Computed values

Compound	Space group	Theory	Remark	Magnetization M [Bohr magnetons per atom]
K2NiCoCl6	#11	r2SCAN+U+rVV10	the magnetic order is undecided	0.10
Mg3BN3	#187	DFT-HSE06	-	0.00
CaTiO3	#148	r2SCAN+U	-	0.00
BiBr3	#12	vdW-DF-cx	-	0.00
La2Os2O11	I4/mmm	DFT-r2SCAN	-	0.00
Cs3ZnCl5	I4/mcm	r2SCAN+rVV10	-	0.00
MoMnCo4Ga2	P4/mmm	DFT-r2SCAN	-	0.00
RbCuBr2	#140	r2SCAN+rVV10	-	0.00
SrMnF5	#71	r2SCAN+U	-	0.00
TlBiP2S6	P21	r2SCAN+rVV10	-	0.00
zinc-blende GaN	#216	r2SCANh	-	0.00
Dy2Rh3Si	#166	DFT-PBE	4f moments left out	0.00
La2NBr3	#72	DFT-r2SCAN	-	0.00
B11C58N11	#6	r2SCAN+rVV10	-	0.00
CsNi4F12	R3	r2SCAN+U	-	0.29
Rb3Er(PO4)2	#164	DFT-r2SCAN	4f moments left out	0.00
Th6Si2P	I4/mcm	DFT-r2SCAN	-	0.00
MnPt6In	#225	DFT-r2SCAN	-	0.00
Ag2HgSe2	P-3m1	r2SCAN+rVV10	-	0.00
CsLuSnS4	#148	r2SCAN+rVV10	-	0.00
LiAg2VO4	#7	DFT-r2SCAN	-	0.00
V2Si2B2O8(BO3)	#155	DFT-PBE	-	0.28
Bi2ZnTiO6	#8	vdW-DF3-opt2	-	0.00
K3Co4O8	P4mm	r2SCAN+U	-	0.01